A Ru-for-Sn substitution in A15 Ta₃Sn (1 out of 8) was studied in r2SCAN+D3(BJ)-ATM+SOC, where its substitution energy E_sub equals -0.28 eV.
A Ga-for-Tl substitution (10-fold site) in Sr₅Tl₃ (space group Fmmm, No. 69) (1 out of 12) was studied in MACE-MPA-0 (machine-learned potential), where its substitution energy E_sub equals 0.31 eV.
P substituting for Ge (next to 4 Si) in GeSi3 (space group Pm) (1 in 8) was studied in DFT (PBEsol), where its substitution energy E_sub equals 0.07 eV.
Within DFT (PBEsol), N substituting for C in Si3C (space group P-6m2) (1 in 8) is found to have a substitution energy E_sub of -0.38 eV.
Within MS-PBEl, V substituting for Ti in TiS (space group P63/mmc) (1 in 18) (remark: doubtful: it includes the strain energy of another functional's geometry) is found to have a substitution energy E_sub of 1.16 eV.
A Nb-for-vanadium substitution (14-fold site) in V₈W (space group I4/mmm, No. 139) (1 out of 24) was studied in BEEF-vdW (remark: doubtful: it includes the strain energy of another functional's geometry), where its substitution energy E_sub equals 0.23 eV.
A Ba-for-Cs substitution (3-fold site) in Cs₄In₂S₅ (space group P-1, No. 2) (1 out of 16) was studied in MACE-MPA-0 (machine-learned potential), where its substitution energy E_sub equals -1.04 eV.
A Zn-for-Ga substitution in Ag₂GaBO₄ (space group I-4, No. 82) (1 out of 5) was studied in DFT (PBEsol), where its substitution energy E_sub equals 1.99 eV.